Calculated properties

When a Hf atom (in C8H21HfO4; bonded to 4 O, and to 3 Ru of the surface) of reacted Hf(OEt)4 (turned into C8H21HfO4 (with H from the slab, on Ru)) on Ru(0001), with a full layer of H in fcc hollows (coverage 0.63 per nm²) is calculated with r²SCAN ΔSCF on r²SCAN+rVV10 geometries (remark: its lab check passed, but had no case like this; its calibration, in a metal, may not carry over; other products may be lower; less sure for a transition metal in a compound), the E$_{B}$(Hf 4f7/2) (E$_{F}$ = 0, calibrated to one experimental line) is 15.53 eV.

When the short-circuited Cu/PbZr$_{0.5}$Ti$_{0.5}$O$_{3}$/Cu heterostructure (tetragonal P4mm film, all layers (001)-oriented) (16 cation planes thick, ending in (Zr,Ti)O2 below and PbO above, ordered alloy, fcc Cu strained to fit the film, single domain, polarized away from the top interface) is calculated with r²SCAN+rVV10 (remark: not checked against measurements; an interface reacted), the E$_{⊥}$ in the film (normal to the film plane, negative if opposing P) is -1.9 MV/cm.

When the point defect $\mathrm{Nb_{Cd}}$ in CdTe is calculated with r²SCAN+rVV10, the minimum Nb–Te interatomic distance in charge state +2 is 2.70 angstrom, the Nb displacement from the ideal lattice site, charge state +2 is 0.06 angstrom, the minimum Nb–Te interatomic distance in charge state +1 is 2.77 angstrom, the Nb displacement from the ideal lattice site, charge state +1 is 0.07 angstrom, the minimum Nb–Te interatomic distance in charge state 0 is 2.80 angstrom and the Nb displacement from the ideal lattice site, charge state 0 is 0.15 angstrom.

We ran harmonic transition-state theory on rev-vdW-DF2 on HCHO* dissociation to CH$_{2}$* + O* on CH$_{2}$CHCH$_{2}$/Rh(111) with 3.0 CH$_{2}$CHCH$_{2}$ species/nm² (1.01 nm² cell) (remark: this method missed its lab check on clean surfaces' barriers) and found that its log10 of the forward rate constant in s⁻¹ at 200 °C is 1.9, its log10 of the forward rate constant in s⁻¹ at 300 °C is 3.9, its log10 of the forward rate constant in s⁻¹ at 400 °C is 5.4 and its log10 of the backward rate constant in site⁻¹ s⁻¹ at 300 °C and unit coverages is 1.1.